Compound, Symmetry, System, Theory, Remark, Calculated bandgap energy [eV], observed
orthorhombic Lu2Ni2Al, "Immm, no. 71", -, HISS, -, 0.00, -
tetragonal ScZrGa, "I4mm, no. 107", on the lattice of ScZrAl, AM05, -, 0.00, -
hexagonal TiCoGe, "P-6m2, no. 187", -, r2SCAN meta-GGA, -, 0.00, -
rhombohedral ZnAlAsSe, "R3m, no. 160", -0.5% biaxial strain in the (0001) plane, evGW0@PBEsol, -, 2.55, -
LiNbO3-type ZnTiO3, -, -1.5% biaxial strain in the (0001) plane, DFT-LDA, -, 2.74, unstrained ZnTiO3 (R-3): band gap = 3.1 eV
rhombohedral Tl3SbSe3, "R3m, no. 160", -, DFT-LDA, -, 0.78, -
Al3Zr, P4/mmm, -, SCAN+rVV10, -, 0.00, "Al3Zr (tetragonal, I4/mmm): band gap = 0 eV (a metal, no gap)"
TiIrCoAl, F-43m, at 8 GPa, PBEsol+DMFT, -, 0.00, -
tetragonal Hf3TaRh2, "P4/mmm, no. 123", -, DFT-LDA, -, 0.00, -
monoclinic MgSc2HfN4, "P2/m, no. 10", +2% uniaxial strain along [100], r2SCAN-L, doubtful: the gap is so narrow that the bands may be crossed or inverted, 0.03, -
LaPt4Zn2, I4/mmm, on the lattice of LaNi4Zn2, HSE12+SOC, -, 0.00, -
ZnBr2, P42/nmc, -, HISS, -, 4.86, -
cubic MgHf3N, "Pm-3m, no. 221", -, N12, -, 0.00, -
tetragonal YPt2NiB, "P4/mmm, no. 123", -, HSE06 hybrid DFT, -, 0.00, -
tetragonal HfGa2Al, "I4/mmm, no. 139", -, HSE06 hybrid DFT, -, 0.00, -
tetragonal Au2HgSiSe4, "I-42m, no. 121", -, HISS, -, 0.46, -